Q: What does DD-r2SCAN give for the C_Si–H_i complex in β-Si3N4 (N↑ − N↓ equivalent to 1 μB at q = -2 and 0 μB at q = -3, higher-lying local minimum at q = -3) (remark: it has rearranged away from the named sites; one charge is never the lowest (negative U); such values missed their lab check)?
A: The emission FWHM at 0 K for hole capture in charge state -3 is 0.80 eV.

Q: What does optB88-vdW on rev-vdW-DF2 geometries give for an ordered monolayer of the carboxylic acid C13H23F3O2 (R-COOH → RCOO* + H*, R = 12,12,12-trifluorododecyl, H* on a surface anion) on bare Cu2O(111) surface (2.15 molecules per square nanometre, with 2 in the computational cell) (remark: this kind of calculation missed its lab check; such changes were mostly too negative; a non-stoichiometric surface may be more stable; protons moved, so the layer isn't quite the equation's product; includes a rearrangement of the surface)?
A: The coating-induced work function change Δφ from the vacuum level shift under flat-band conditions is -0.55 eV.

Task: estimate the r2SCAN+rVV10 result for wurtzite-type ZnO (film orientation (0001), +3% biaxial strain, lowest unconstrained path located for switching 48 formula units).
Answer: volume per cation site (TS) 24.08 Å³, lattice parameter ratio c/a of the transition-state structure 1.516 and calculated electronic band gap (at the transition state) 1.2 eV

Q: What does r2SCAN+rVV10 give for XeF2 on monoclinic HfO2(001) after fluorination to 7.6 bridging F per square nanometre (molecularly adsorbed at 0.95 per nm²) (remark: one of several forms of this termination; the surface is metastable, as it has a lower form; at best metastable, as a reacted form is lower in r2SCAN+rVV10)?
A: The shortest bond from adsorbate F to surface Hf is 2.21 Å and the largest adsorption-induced change in Xe-F bond length is 0.102 Å.

Task: estimate the rev-vdW-DF2//r2SCAN+rVV10 result for the reaction In (adatom) + Si (top layer) → In (top layer) + Si (adatom) (incorporation of an adatom) on clean silicon (001) 2×1 surface under an equibiaxial in-plane strain of −1.5% (surface supercell of 2.29 nm²) (remark: not checked against measurements).
Answer: incorporation energy (negative if favorable) 0.72 eV

Q: What does transition-state theory on RPBE give for a Rh self-adatom on Rh(111) in the presence of 0.25 ML O (remark: not checked against measurements; the added element's arrangement is assumed; the prefactor is assumed, and may be tenfold off)?
A: The surface-diffusion hop rate per path, lowest-barrier direction, 25 °C is 510000 s⁻¹, the surface-diffusion hop rate per path, lowest-barrier direction, 100 °C is 1.7e+07 s⁻¹, the surface-diffusion hop rate per path, lowest-barrier direction, 250 °C is 1e+09 s⁻¹ and the surface-diffusion hop rate per path, lowest-barrier direction, 400 °C is 1e+10 s⁻¹.

Task: estimate the DFT (LDA) result for polar orthorhombic (Pca21) Hf0.75Zr0.25O2 with La on 12.5% of the cation sites and compensating vacancies on 3.12% of the O sites (no applied stress, random alloy modelled by one Hf21Zr7La4O62 SQS, single-domain, axis convention: 1 the longest axis, 3 parallel to P on the fluorite-referenced branch) (remark: not checked against measurements).
Answer: stiffness tensor element c11 338 GPa, stiffness tensor element c22 359 GPa, stiffness tensor element c33 378 GPa, stiffness tensor element c23 139 GPa, stiffness tensor element c13 134 GPa and stiffness tensor element c12 140 GPa

Task: estimate the DFT-PBEsol result for the B_P defect in 3C-GaP (q = -2).
Answer: isotropic on-site force constant of B 14.5 eV/Å²

Task: estimate the transition-state theory on rev-vdW-DF2//r2SCAN+rVV10 result for the reaction [C4H9N]H* + Hf(NMe2)4 → [C4H9N]Hf(NMe2)3* + HNMe2 (Hf(NMe2)4 = tetrakis(dimethylamido)hafnium) at a full inhibitor layer of butylamine (bound by BuNH2 → C4H10N* + ½ H2; 2.5 per nm²) on clean Ru(0001) surface (in-plane cell area 1.57 nm², pressure of the gas 10 Pa) (remark: not checked against measurements; an unconfirmed saddle; the separated products may be too high; with estimated vibrations).
Answer: log10(net TOF / s⁻¹) at 150 °C, without competing reactions -8.9, log10(net TOF / s⁻¹) at 250 °C, without competing reactions -8.5 and log10(net TOF / s⁻¹) at 350 °C, without competing reactions -8.1

Task: estimate the rev-vdW-DF2 result for TaNBr3_ad + H_ad → TaNBr2_ad + HBr_ad on TaN(10-11) (ε phase, N-terminated) (remark: this method missed its lab check; only an estimate, as no saddle converged).
Answer: transition-state energy relative to the separately adsorbed reactants 2.38 eV

Q: What does transition-state theory on optB88-vdW//r2SCAN+rVV10 give for the reaction GeH4 → GeH3* + H* (opening one of the surface's Si-O bonds) on dried amorphous SiO2 with 1.4 × 10¹⁴ free OH/cm² and strained, exposed surface Si (in-plane cell area 1.45 nm², pressure of the gas 10 Pa) (remark: r2SCAN+rVV10 missed its lab check on sticking probabilities; one patch of a glass that a learned potential made; the product can fall back, so it assumes a further step that takes 1 s; the slab has a lower form)?
A: The log10(net TOF / s⁻¹) at 150 °C, without competing reactions is -1.9, the log10(net TOF / s⁻¹) at 250 °C, without competing reactions is -2.6, the log10(net TOF / s⁻¹) at 350 °C, without competing reactions is -4.1 and the log10(net TOF / s⁻¹) at 450 °C, without competing reactions is -5.2.

Q: What does RPBE give for MoNi3 (Pmmn) (with the a axis shorter than b)?
A: The a-axis length is 4.2665 Å, the lattice parameter b is 5.0722 Å and the cell parameter along the c axis is 4.4976 Å.
In the lab, it shows a = 5.06 Å (oP8, on the paper's own axes).

Task: estimate the CCSD(T)//ωB97X-D3(BJ) result for gaseous CBrI3 (name: bromotriiodomethane) (remark: not checked against measurements).
Answer: adiabatic ionization potential with rearrangement of the cation 9.06 eV, VEA 1.39 eV, adiabatic electron affinity (EA_a) 1.98 eV and VDE (anion) 2.52 eV

Q: What does r2SCAN+rVV10 give for one H2O molecule in fluorosilicate glass (SiOF) with 7% F (modelled as Si36F8O68) (at one cell's bottleneck, in a ring of 7 Si and 7 O atoms, centred 2.08 Å from the nearest atom of the undisturbed glass, closest contact H to O 2.17 Å) (remark: not checked against measurements; the glass is a bond-switching model; one of the path's saddles is unconfirmed, so the barrier may be too low)?
A: The bottleneck energy of the easiest permeation path through the glass, relative to the permeant in vacuum is 0.00 eV, the diffusion activation energy ED (maximum along the most favourable pathway through the glass, measured from the most stable site) is 0.57 eV and the ΔZPE (permeation barrier) is 0.09 eV.

Q: What does B2GP-PLYP-D3(BJ)//ωB97X-D3(BJ) give for the gas-phase ion-pair formation e⁻ + LaCl3(NCMe) → LaCl2(NCMe)⁺ + Cl⁻ + e⁻ (NCMe: acetonitrile) (remark: not checked against measurements)?
A: The minimum energy thermochemically required for the reaction at 0 K is 6.96 eV.

Q: What does CCSD(T)//ωB97X-D3(BJ) give for the gas-phase dissociative electron attachment e⁻ + InEtCl2 → InEtCl + Cl⁻ (remark: not checked against measurements)?
A: The minimum energy thermochemically required for the reaction at 0 K is 0.37 eV.

Task: estimate the ωB97X-D3(BJ) result for gaseous B(CH2tBu)Cl2⁻ (doublet, anion of: dichloro(neopentyl)borane).
Answer: vibrational zero-point energy 4.224 eV

Task: estimate the HSE06 ΔSCF result for a Si atom (bonded to 1 O at 1.65 Å and 3 Si at 2.32 to 2.39 Å; 1.7 Å from the defect's centre; 1.2 Å into the Si from the interface) at an O vacancy with added H (charge 0; spin moment 1 μB; 1.1 Å into the Si from the interface) in a stack of (001)Si/SiO2 structure (model no. 2) (remark: atoms' shifts narrowly missed their lab check; one small model of the interface; the mean of any spin-split line; the passivant doesn't stay bonded at the defect; the frozen core made Si's shifts 12% too large in test molecules).
Answer: Si 2p binding energy minus its mean over interior atoms of the silicon without the defect 0.90 eV

Q: What does optB86b-vdW on r2SCAN geometries give for solute Fe atoms in Ir (Fm-3m) (remark: the same calculation in r2SCAN missed its lab check on differences between solutes)?
A: The activation energy for vacancy-mediated diffusion at equilibrium, referenced to the most stable site is 4.15 eV.

Task: estimate the DFT-r2SCAN result for germanium-doped InP (F-43m) with a dopant concentration of 7.3×10²⁰ atoms/cm³ (3.7% of the phosphorus replaced) (neutral dopants in a periodic supercell, lattice constants fixed at the undoped r2SCAN+rVV10 values, without SOC) (remark: not checked against measurements).
Answer: spectral weight of the unfolded band at the Fermi surface 67 %, Ge character of the band at the Fermi surface 15 % and pre-doping band weight on the replaced atom at EF 2.7 %

Q: What does DFT-r2SCAN give for LaNi4B (P6/mmm) (r2SCAN-optimized geometry)?
A: The ballistic conductance per unit area across the (0001) plane is 0.659 ×10¹⁵ S/m², the ballistic conductance per unit area across the (10-10) plane is 0.299 ×10¹⁵ S/m², the ballistic conductance per unit area across the (11-20) plane is 0.300 ×10¹⁵ S/m² and the ballistic conductance per unit area across the (10-11) plane is 0.447 ×10¹⁵ S/m².

Q: What does transition-state theory on PBE0-D3(BJ) give for the gas-phase reaction SiH3(OPh) → SiH2 + phenol (remark: not checked against measurements)?
A: The log10 of the high-pressure-limit rate constant in s⁻¹ at 200 °C is -21.1, the log10 of the high-pressure-limit rate constant in s⁻¹ at 300 °C is -15.0 and the log10 of the high-pressure-limit rate constant in s⁻¹ at 400 °C is -10.7.

Q: What does DFT-PBEsol give for Zr3Al2 (P42/mnm) (r2SCAN-optimized geometry)?
A: The resistivity–mean free path product for transport along a, constant-λ approximation is 26.7 ×10⁻¹⁶ Ω m², the ρλ along the c axis at constant λ is 10.2 ×10⁻¹⁶ Ω m² and the resistivity scaling figure of merit ρλ (constant-λ approximation, from orientation-averaged σ) is 17.4 ×10⁻¹⁶ Ω m².

Q: What does ωB97M-V//ωB97X-D3(BJ) give for the entrance-channel complex for gas-phase formation of Al(SiH2Cl)(CH3)2 from Al(CH3)2Cl and SiH2 by insertion (multiplicity: singlet) (remark: not checked against measurements)?
A: The ΔH(298 K) relative to separated reactants is -121.8 kJ/mol.